SiO₂ (amorphous, 4.1 surface OH per nm²), surface O atom (bonded to Si, and to Si of the adsorbate; 0.3 Å below the adsorbate-free surface's top heavy atom; one of 2 alike) beside the adsorbed product of the step O-H* + O-Si(nPr)(OMe)2* → (O)2Si(nPr)(OMe)* + MeOH (earlier: Si(nPr)(OMe)3 binds at O-H and loses OMe as MeOH), areal coverage of 0.69 per square nanometer | HSE06 ΔSCF on r2SCAN+rVV10 geometries (remark: its lab check passed, but had no case like this; one small patch, and a learned potential made the glass; the surface is metastable, as it has a lower form; the product may have lower forms) | O 1s core ionization energy (relative to the vacuum level of the surface with no adsorbate, calibrated using one experimental peak) 538.16 eV | O 1s binding energy shift relative to the substrate peak -0.01 eV